First-principles data

* CdI3 [C2], under biaxial strain of +0.8% in the (100) plane: mBEEF harmonic mean of the directional hole effective masses 1.680 m_e, median optical transition energy 5.322 eV
* C22H14N2O2S [C2/c], under biaxial strain of -0.8% in the (100) plane: r2SCAN+D3(BJ) (remark: doubtful) harmonic mean of the directional hole effective masses 7.725 m_e